thermal ALD of Ru on Ru(0001) from Ru(hfac)2(CO)2, then CH3CH(CH3)OH, doses: 10 Pa for 2 s then 100 Pa for 10 s, with 5 s purges, hfac: hexafluoroacetylacetonate by a mean-field microkinetic model on rev-vdW-DF2 (worse than guessing on published processes) (remark: this model missed its lab check; the model has no sink for the precursor's carbon, so any that stays limits growth; no growth of Ru, with solid C favoured; that may be false, as this functional puts deposition too far uphill) => net areal density of Ru atoms added per cycle at 100 °C 0.00 atoms/nm², net areal density of Ru atoms added per cycle at 200 °C 0.00 atoms/nm², net areal density of Ru atoms added per cycle at 300 °C 0.00 atoms/nm², net areal density of Ru atoms added per cycle at 400 °C 0.00 atoms/nm²